DFT results

1. Rb2MgSiS4 [I-42m, tetragonal]: r2SCAN+rVV10 energy of formation -1.4 eV per atom
2. CsRu(PO4)2 [P-3c1, trigonal]: r2SCAN energy of formation -2.0 eV per atom
3. FePtGe2 [Pmn21]: r2SCAN energy of formation -0.2 eV per atom
4. SbAs3TeS5 [P21, monoclinic]: r2SCAN+D4 energy of formation -0.1 eV per atom